Calculated properties

AuSb in Cm; DFT (r2SCAN); bandwidth of hyperbolic dispersion: 0.00 eV; avg. Im ε$_{inter}$ for λ from 800 to 2500 nm: 87
Cu5In in C2/m; DFT (r2SCAN); bandwidth of hyperbolic dispersion: 0.00 eV; avg. Im ε$_{inter}$ for λ from 800 to 2500 nm: 6.8
Zr$_2$NbAu in P4/mmm; DFT (r2SCAN); bandwidth of hyperbolic dispersion: 0.00 eV; avg. Im ε$_{inter}$ for λ from 800 to 2500 nm: 45
LaCuSi$_2$ in Cmcm; DFT (r2SCAN); bandwidth of hyperbolic dispersion: 0.00 eV; avg. Im ε$_{inter}$ for λ from 800 to 2500 nm: 37